| Compound | Functional | Remark | Result |
|---|---|---|---|
| (Li,Tc)Ox-inserted amorphous SiO₂/HfO₂ (inserted cations: 50% Li, 50% Tc) | r²SCAN | a learned potential made the glass | added thickness 3.50 Å; energy difference ΔE per cation relative to the parent oxide crystal -0.666 eV |
| orthorhombic InGaN₂(110) [wurtzite (10-10)] on hexagonal WSe₂(0001), fit 2 | r2SCAN+rVV10 | - | interface separation energy 0.587 J/m2; shortest distance across the interface 2.82 Å; dipole-induced potential shift at the interface 0.538 eV |
| orthorhombic SiS₂(100) on rhombohedral Bi₂Te₂S(0001) | r2SCAN+rVV10 | - | interface separation energy 0.133 J/m2; shortest distance across the interface 3.74 Å; dipole-induced potential shift at the interface -0.0309 eV |
| face-centered cubic Al(111)/cubic Cs₂PbCl₆(111) | r2SCAN+rVV10 with HSE06 band edges | this method failed a lab check: a barrier's change between two metals on one substrate | Schottky barrier to the conduction band -0.167 eV; Schottky barrier to the valence band 2.59 eV |
| In0.125Ga0.875As/In0.375Al0.625P on GaAs(001) | HSE06 + SOC | - | ΔEc (In₀.₃₇₅Al₀.₆₂₅P relative to In₀.₁₂₅Ga₀.₈₇₅As) 0.196 eV; ΔEv (In₀.₁₂₅Ga₀.₈₇₅As relative to In₀.₃₇₅Al₀.₆₂₅P) 0.856 eV; computed band gap Eg of In₀.₁₂₅Ga₀.₈₇₅As 1.09 eV; computed band gap Eg of In₀.₃₇₅Al₀.₆₂₅P 2.14 eV |
| GaP₁₋ₓSbₓ (x = 0.75)/InₓAl₁₋ₓP (x = 0.875), (001) orientation, at the in-plane lattice constant of InP | HSE06 + SOC | - | ΔEc (In₀.₈₇₅Al₀.₁₂₅P relative to GaP₀.₂₅Sb₀.₇₅) -0.276 eV; ΔEv (GaP₀.₂₅Sb₀.₇₅ relative to In₀.₈₇₅Al₀.₁₂₅P) 0.991 eV; computed band gap Eg of GaP₀.₂₅Sb₀.₇₅ 0.858 eV; computed band gap Eg of In₀.₈₇₅Al₀.₁₂₅P 1.57 eV |
| amorphous ZrO₂/Cu interface | r2SCAN with HSE06 band edges | a learned potential made the glass; doubtful | Schottky barrier to the valence band 3.84 eV |
| body-centered cubic W(110) on trigonal BaMg₂Sb₂(0001), fit 2 | r2SCAN+rVV10 | this method failed a lab check: work of separation | interface separation energy 1.90 J/m2 |